First-principles data

| Formula | Space group | System | Functional | Remark | Enthalpy of formation [eV atom⁻¹] |
|---|---|---|---|---|---|
| monoclinic Ta6Nb5 | #12 | - | PET-OMAD-S (machine-learned potential) | - | 0.00 |
| triclinic ordered KInI0.5Br2.5 | #1 | - | HSE06 | - | -1.29 |
| Hf2ZrS3Se3 | P31m | sheet, 1 layer | MACE-MPA-0+D3(BJ) (machine-learned potential) | - | -1.42 |
| cubic TiTaMnIr | #216 | - | SevenNet-l3i5 (machine-learned potential) | - | -0.58 |
| NiSeS | P213 | - | r2SCAN | - | -0.28 |
| monoclinic Zr2TiC2 | #12 | - | LDA | doubtful: it includes the strain energy of another functional's geometry | -0.80 |
| Ir3CuZn4 | I4/mmm | - | SOGGA | doubtful: it includes the strain energy of another functional's geometry | -0.14 |
| 6H-PbI2 | #156 | free-standing 2D crystal, 1-layer-thick film | MACE-MPA-0+D3(BJ) (machine-learned potential) | - | -0.89 |
| hexagonal ScZrSnC | #186 | - | r2SCAN | - | -0.89 |
| La8AgGa2 | C2/m | - | r2SCAN+SOC | doubtful: it includes the strain energy of another functional's geometry | -0.30 |
| tetragonal Ti5IrGa2 | #139 | - | LDA | doubtful: it includes the strain energy of another functional's geometry | -0.55 |
| monoclinic Sc3Bi2Te | #15 | - | r2SCAN | - | -1.02 |
| tetragonal CdGa2SiAs4 | #121 | - | PBEsol | - | -0.20 |
| monoclinic K2Ti2O5 | #12 | - | r2SCAN+D3(BJ)-ATM | doubtful: it includes the strain energy of another functional's geometry | -2.94 |
| La2Pd6SnGe | C2/m | - | PET-MAD-S 1.6 (machine-learned potential) | - | -0.74 |
| tetragonal LaSn2O6 | #121 | - | PBEsol | - | -1.90 |
| triclinic Cu3Ag3O2 | #1 | - | r2SCAN+D4 | doubtful: it includes the strain energy of another functional's geometry | -0.18 |
| tetragonal RhPt3Zn4 | #123 | - | SevenNet-0 (machine-learned potential) | - | -0.53 |
| trigonal ordered Mg0.25Cd0.5Hg0.25Te | #156 | - | HSE06 | - | -0.62 |
| monoclinic SnZnS2 | #8 | free-standing 2D crystal, 1-layer-thick film | rev-vdW-DF2 | doubtful: it includes the strain energy of another functional's geometry | -0.44 |
| monoclinic Ba2SrAu2Zn2As4 | #12 | - | PBEsol | - | -0.79 |
| orthorhombic LaPdGe2 | #63 | - | r2SCAN | - | -0.89 |
| monoclinic ZrWMoS6 | #8 | - | r2SCAN+rVV10 | - | -1.17 |
| trigonal Mg2Sc3Pd4 | #164 | - | SevenNet-l3i5 (machine-learned potential) | - | -0.73 |